crystal  space group  system  theory  result
L12 PdCu3  Pm-3m  In substituting for Cu, 1 in 24  SOGGA  density of states within about 0.4 eV of the Fermi level 0.325 states/eV per atom
Mn2FeCo2Ni7  P4mm  Li substituting for Mn (next to 12 Ni), 1 in 8  DFT (r2SCAN)  density of states within about 0.4 eV of the Fermi level 0.708 states/eV per atom; spin polarisation near the Fermi level -48.68 %; net spin moment of the cell 68.92 μB; largest spin moment on one atom 3.632 μB
monoclinic TaMo3Se4Te4  Cm, No. 8  neutral interstitial oxygen, 24-atom cell  rVV10  density of states within about 0.4 eV of the Fermi level 0.326 states/eV per atom
orthorhombic SrCuO2  -  -  hybrid DFT (HSE06)  density of states within about 0.4 eV of the Fermi level 0.130 states/eV per atom
MgHf12Al3  P4/mmm  neutral H interstitial, 32-atom cell  r²SCAN+SOC  density of states within about 0.4 eV of the Fermi level 0.750 states/eV per atom
tetragonal ordered LaPt2Sn0.5Si1.5  P-4m2, No. 115  neutral platinum antisite on the lanthanum site, 30-atom cell  DFT (r2SCAN)  density of states within about 0.4 eV of the Fermi level 0.424 states/eV per atom
monoclinic niobium tungsten molybdenum sulfide Nb2WMo2S10  Cm, No. 8  -  rVV10  density of states within about 0.4 eV of the Fermi level 0.409 states/eV per atom
rhombohedral SiTe  R-3m, No. 166  aluminum substituting for silicon, 1 in 14  DFT-LDA  density of states within about 0.4 eV of the Fermi level 0.126 states/eV per atom
hcp Ni  -  substitutional platinum impurity, 1 in 36  DFT (PBEsol)  density of states within about 0.4 eV of the Fermi level 1.619 states/eV per atom; spin polarisation near the Fermi level -70.60 %; net spin moment of the cell 23.3 μB; largest spin moment on one atom 0.692 μB
orthorhombic calcium titanium oxide CaTi2O4  Cmcm, No. 63  bismuth substituting for calcium, 1 in 6  hybrid DFT (HSE06)  density of states within about 0.4 eV of the Fermi level 0.114 states/eV per atom
tetragonal In5Sn3 intermetallic  P4/mmm, No. 123  silicon substituting for indium (site 1 of 3), 1 in 20  r²SCAN+SOC  density of states within about 0.4 eV of the Fermi level 0.461 states/eV per atom
hexagonal ScCu3Ga2 intermetallic  P6_3/mmc, No. 194  neutral interstitial hydrogen, 36-atom cell  OFR2  density of states within about 0.4 eV of the Fermi level 0.345 states/eV per atom